DFT (LDA) gives BaZnSeS (P2/m) a theoretical bandgap of 1.89 eV.
DFT (r2SCAN) gives monoclinic Al3As2Sb (No. 6) a theoretical largest spacing between adjacent energy levels near the Fermi level of 1.266 eV and a theoretical energy of the lowest unoccupied state relative to the highest occupied state of 1.266 eV.
hybrid DFT (HSE06) predicts that orthorhombic ordered Cd0.6Zn0.4S0.6Se0.4 (1 0 0) (No. 44) (6.0-Å-thick slab) has a theoretical bandgap of 2.39 eV.
DFT (r2SCAN) gives orthorhombic Y-Zn-Ga compound YZn4Ga2 (1 1 0) (No. 65) (11.6-Å-thick slab) a theoretical bandgap of 0.00 eV.
DFT-PBEsol gives Ca4Zn2N2BiSb (Pm) a volume per atom of 21.6 Å^3/atom.
WC gives Bi substituting for Cu (site 2 of 2) in Cu3SbSe4 (I-42m) (1 in 24) an electronic density of states near the Fermi level (within about 0.4 eV) of 0.396 states/eV per atom.
hybrid DFT (HSE06) gives rhombohedral LaBiPbSnO6 (No. 146) a CBM effective mass of 0.81 m_0.
r²SCAN+rVV10 predicts that monoclinic ordered W0.8Mo0.2Si2 (1 0 0) (No. 12) (8.3-Å-thick slab) has a theoretical bandgap of 0.00 eV.
DFT-PBEsol predicts that the (1 0 0) surface plane of tetragonal yttrium germanide (Y3Ge2) (No. 127) (3.8-Å-thick slab) has an electron work function of 3.11 eV.
DFT-PBEsol predicts that monoclinic YHOSe (0 1 0) (No. 11) (9.9-Å-thick slab) has a surface energy σ of 0.71 J/m2.
PET-OMat-S (machine-learned potential) predicts that tetragonal Cr-Mn-Ni compound CrMn2Ni5 (No. 139) has a bulk elastic modulus of 177 GPa.
SCAN+rVV10 gives a neutral N interstitial (N_i) in monoclinic CaB2N4H16 (No. 12) (69-site supercell) a net spin magnetisation per cell of 1 μB and a maximum site-projected spin moment of 0.261 μB.
DFT-PBEsol gives rhombohedral Au-Cu-Sn compound AuCuSn2 (11-20) (No. 148) (7.3-Å-thick slab) a surface energy σ of 0.85 J/m2.
PET-OMAD-S (machine-learned potential) gives monoclinic ordered Cu2ZrTe2.5S0.5 (No. 8) an aggregate shear-wave velocity VS of 1.895 km s⁻¹ and a Debye temperature from elastic constants of 219.9 K.
r²SCAN+D3(BJ)-ATM predicts that WMoS2Te2 (P2/m) has a theoretical bandgap of 0.37 eV.
OFR2 gives trigonal Mg-Rh-Ag compound Mg4Rh2Ag3 (No. 164) an electronic density of states near the Fermi level (within about 0.2 eV) of 0.312 states/eV per atom.
hybrid DFT (HSE06) predicts that InGa2AlAs4 (I-42m) has a theoretical largest spacing between adjacent energy levels near the Fermi level of 1.354 eV and a theoretical energy of the lowest unoccupied state relative to the highest occupied state of 1.354 eV.
DFT (r2SCAN) gives tetragonal La-Ag-Zn compound La4AgZn3 (No. 123) an electronic density of states near the Fermi level (within about 0.4 eV) of 0.923 states/eV per atom.
DFT (r2SCAN) gives monoclinic cesium rhodium oxide (Cs4RhO4) (No. 12) a theoretical bandgap of 1.02 eV.
DFT (r2SCAN) predicts that a Nb-for-Cu substitution (NbCu) in stannite copper zinc germanium selenide (No. 121) (1/8 substitution) has a substitution energy E_sub of 1.39 eV.
MS1 predicts that MnNi2S6 (C2/m) has a magnetic moment of 0.33 μB per atom.
DFT-PBEsol gives the (11-20) surface of CdZn3S2Te2 (P3m1) (8.3 Å film) a VBM depth below vacuum of 5.51 eV.
DFT-PBEsol gives hexagonal YScCTe (No. 186) a formation energy from the elements of -0.92 eV atom⁻¹.
DFT (r2SCAN) predicts that the (11-20) surface of SrMg2P2 (P-3m1) (6.4 Å film) has a CBM depth below vacuum of 2.96 eV.
MS1 predicts that a 2D form of rhombohedral germanium telluride (GeTe) (No. 166) (3 monolayers) has a CBM depth below vacuum of 4.04 eV. When GeTe (R3m) is measured, the electron affinity is 4.2 eV (2e+20 carriers per cm³, from Al-Al2O3-GeTe junction, tunnelling).
DFT (LDA) gives a neutral O interstitial (O_i) in trigonal TlGeSbBr6 (No. 149) (27-site supercell, all Δμ = 0 relative to the elemental phases) (remark: doubtful: it includes the strain energy of another functional's geometry) a ΔEf of 1.92 eV.
DFT (r2SCAN) predicts that orthorhombic Li3BrI2 (1 0 0) (No. 44) (10.9-Å-thick slab) has a VBM depth below vacuum of 6.85 eV.
DFT (r2SCAN) predicts that a neutral Ti-site vacancy (VTi) (next to 4 Au and 8 Ti) in tetragonal Ti-Au-Ag compound Ti4AuAg (No. 123) (24-site supercell) has an electronic density of states near the Fermi level (within about 0.4 eV) of 0.796 states/eV per atom.
hybrid DFT (HSE06) predicts that a Ti-for-Cu substitution (TiCu) in tetragonal Cu2CdGeTe4 (No. 121) (1/8 substitution) (remark: doubtful: the moment doesn't fit the electron count, so bands are partly filled on this k-mesh) has a theoretical largest spacing between adjacent energy levels near the Fermi level of 0.618 eV, a theoretical energy of the lowest unoccupied state relative to the highest occupied state of 0.000 eV, a net spin magnetisation per cell of 2.25 μB and a maximum site-projected spin moment of 1.608 μB.
SevenNet-0 (machine-learned potential) gives hexagonal yttrium manganese aluminum silicide (Y3MnAl3Si2) (No. 189) a bulk elastic modulus of 71 GPa.
DFT-PBEsol predicts that tetragonal Ru-Ir-Co compound Ru4Ir4Co (1 0 0) (No. 139) (8.0-Å-thick slab) has an electronic density of states near the Fermi level (within about 0.2 eV) of 1.364 states/eV per atom, a DOS spin polarization near EF of -7.45 % and a maximum site-projected spin moment of 0.987 μB.
DFT (r2SCAN) gives a neutral U-site vacancy (VU) in tetragonal U2O2Te (No. 139) (25-site supercell) a net spin magnetisation per cell of 24 μB and a maximum site-projected spin moment of 2.504 μB.